First-principles data

We ran PBEsol on In4P3As [#8] (under biaxial strain of +0.5% in the (001) plane) and found that its theoretical band gap is 0.30 eV.

We ran PBE on KO3Br [R3m] and found that its theoretical band gap is 3.89 eV.

When Ni2OTe [#11] is calculated with LAK, the theoretical band gap is 0.00 eV.

When Al2Zr4CN [#162] is calculated with WC, the theoretical band gap is 0.00 eV.

We ran r2SCAN on dolomite-type CaB2SnO6 (pressurized to 3 GPa) and found that its theoretical band gap is 4.87 eV.

When GeSi6 [R3m] (+1% biaxial strain in the (0001) plane) is calculated with LDA, the theoretical band gap is 0.38 eV.

When SnSr6GeO2 [#44] is calculated with HSE06, the theoretical band gap is 0.38 eV.

When Ag4Cu3Sn3 [Amm2] (at 10 GPa) is calculated with r2SCAN, the theoretical band gap is 0.00 eV.

We ran HSE06 on VTaO5 [#62] (under biaxial strain of -3.6% in the (001) plane) and found that its theoretical band gap is 3.50 eV.

When NaScTi2O6 [I-42m] is calculated with PBE, the theoretical band gap is 2.08 eV.

We ran HSE06 on BiTiBaKO6 [#216] (pressurized to 12 GPa) and found that its theoretical band gap is 2.43 eV.

We ran GLLB-SC on Te2MoO9 [#65] (pressurized to 5 GPa) and found that its theoretical band gap is 1.71 eV.